DFT results

monoclinic Ba$_{5}$Si$_{8}$O$_{21}$ in #15 (start: r²SCAN, carriers: holes) was studied in G₀W₀@r2SCAN, where its hole mass by G0W0, in the lightest direction equals 40.37 mₑ, its assured density-of-states mass of the holes by G0W0 equals 9.88 mₑ, its complexity factor of the holes by G0W0 equals 0.1 and its assured complexity factor of the holes by G0W0 equals 0.1.
monoclinic strontium gold tantalum oxide Sr$_{2}$AuTaO$_{6}$ in #11 (start: r²SCAN, carriers: holes) was studied in G₀W₀@r2SCAN, where its hole mass by G0W0, in the lightest direction equals 2.99 mₑ, its hole mass by G0W0, in the heaviest direction equals 11.3 mₑ, its assured density-of-states mass of the holes by G0W0 equals 5.26 mₑ, its complexity factor of the holes by G0W0 equals 1.6 and its assured complexity factor of the holes by G0W0 equals 1.6.
orthorhombic ordered Mg$_{0.5}$Zn$_{0.5}$S in #33 (start: r²SCAN, carriers: holes) was studied in G₀W₀@r2SCAN, where its hole mass by G0W0, in the lightest direction equals 1.50 mₑ, its hole mass by G0W0, in the heaviest direction equals 1.74 mₑ, its assured density-of-states mass of the holes by G0W0 equals 2.08 mₑ, its complexity factor of the holes by G0W0 equals 1.4 and its assured complexity factor of the holes by G0W0 equals 1.4.